Task: estimate the HSE06-D3(BJ) on r2SCAN+rVV10 geometries result for a bilayer of WSiGeN4 (N-Si-N-W-N-Ge-N from the bottom) on WSiGeN4 (N-Ge-N-W-N-Si-N from the bottom) in AbBcBbA CbBaBbC stacking (site order: bottom to top, uppercase = anion) (remark: not checked against measurements; sensitive to the layer spacing, which this method didn't relax).
Answer: relative stacking energy, referenced to AbBcBbA BaAcAaB 75.12 meV per unit cell